Computed values

At the r2SCAN+rVV10 level, Mn3RuGaSb5 [P63mc] shows a largest atomic magnetic moment of 4.28 μB, a saturation magnetization of 0.00 T, a magnitude of the spin polarization at the Fermi level of 0.00 % and an energy advantage of parallel spin alignment over the best alternative arrangement of -15 meV per magnetic atom.
According to r2SCAN+rVV10, CuInO(AsO4) [P-1, #2] has a largest atomic magnetic moment of 0.69 μB, a saturation magnetization of 0.00 T and an energy advantage of parallel spin alignment over the best alternative arrangement of -2 meV per magnetic atom.